r2SCAN+rVV10 predicts that the etch step (*O)3SiF + CF4(g) → (*O)2SiF2 + *OCF3 (CF4 breaking the Si-O back bond) on amorphous SiO2 with 4.1 F per nm² (at the Si that starts bonded to F at 1.56, O at 1.61, O at 1.62 and O at 1.64 Å, whose 1.64 Å bond breaks, 1.45 nm² cell) (remark: one edge is a state of the slab's back; one patch of a glass that a learned potential made; one site of one small amorphous model; the surface is metastable, as it has a lower form) has a highest occupied level of the slab (before the step, relative to vacuum) of -8.84 eV and a lowest unoccupied level of the slab (before the step, relative to vacuum) of -2.35 eV. r2SCAN molecular dynamics gives the Al knock-on in AlF3 (α-AlF3, 6 F neighbours, 176-atom supercell at 0 K, PKA direction [-0.28 1 -0.72 -0.28], 24° from the closest bond direction, impact parameter 0.8 Å with the F atom 1.6 Å ahead, single trajectory at E_PKA = 74 eV) a kinetic energy of the struck atom (at 404.85 fs) of 0.43 eV. HSE06 ΔSCF on r2SCAN geometries gives amorphous In-Ga-Zn-O (In:Ga:Zn = 2:3:1) (non-defective cell, melt-quench realization 7) (remark: such values missed their lab check; a learned potential made the glass) a change in the mean binding-energy difference O 1s less In 3d (relative to crystalline In2O3) of 0.08 eV, a change in the mean binding-energy difference O 1s less Ga 2p (relative to crystalline β-Ga2O3) of -0.26 eV and a change in the mean binding-energy difference O 1s less Zn 2p (relative to crystalline ZnO) of -0.22 eV. HSE06 on r2SCAN geometries gives a Ga atom (bonded to 5 O at 1.86 to 2.13 Å) in amorphous Ga2O3 (defect-free, quenched sample 7) (remark: such values missed their lab check; a learned potential made the glass) a quadrupole coupling C_Q of ⁷¹Ga of 12.3 MHz. r2SCAN+rVV10 gives a free-standing (101)-cut membrane of rutile-structured GeO2 (P42/mnm) comprising 6 cationic layers ((2×1) surface cell of 46 Å², 2 NH3 adsorbed per side) (remark: not checked against measurements) a mean cation Bader charge in cation layer 1 (counted from the surface, mean of both faces) of 2.47 e, a mean cation Bader charge in cation layer 2 (counted from the surface, mean of both faces) of 2.59 e and a mean cation Bader charge in cation layer 3 (counted from the surface, mean of both faces) of 2.59 e. HSE06 ΔSCF on r2SCAN geometries predicts that a Zn atom (neighbours O at 1.84, 1.85 and 1.96 Å; nearest metal Zn at 2.96 Å; 2.01 Å from the defect) at an O vacancy (charge +2; the missing O was bonded to 1 Ga and 3 Zn; nearest metals Zn at 2.0 Å, Zn at 2.0 Å, Ga at 2.2 Å, Zn at 2.8 Å and Ga at 3.0 Å) in amorphous In-Ga-Zn-O (In:Ga:Zn = 1:3:6) (remark: not checked against measurements; a learned potential made the glass; includes a lasting rearrangement of the glass; without the cell's charged background, about 0.2 eV higher per unit of positive charge) has a core-level Zn 2p binding-energy shift (relative to its element's mean in the defect-free film) of 1.12 eV. r2SCAN+rVV10 predicts that a shorted parallel-plate capacitor made of (0001)-oriented WZ Ga0.67Sc0.33N and (111)-oriented, silicon-terminated CoSi2 electrodes (8 cation planes thick, ordered alloy with zigzag chains of the rarer cation, fluorite-type CoSi2 strained to fit the film, abrupt single-domain model, planes counted from the interface that the polarization points away from) (remark: not checked against measurements) has a mean cation Bader charge in cation plane 7 of 1.69 e and a mean cation Bader charge in cation plane 8 of 1.48 e. HSE06-D3(BJ)//r2SCAN+rVV10 with a ωB97M-V cluster correction gives the etch step (*N)2(*NH)Si(OH) + HF(g) + NH3(g) → (*N)2(*NH)SiF + H2O(g) + NH3(g) (HF replacing OH, with NH3 as the proton's relay) on β-Si3N4(0001) with OH and NH coverages of 6.0 and 6.0 nm⁻² (cell area 1.50 nm²) (remark: not checked against measurements; the surface is metastable, as it has a lower form) a reaction energy (from the separated reactants to the separated products) of -0.28 eV, a reaction energy (from the separated reactants to the adsorbed products, before desorption) of -1.30 eV and a desorption energy of both gaseous products of 1.01 eV.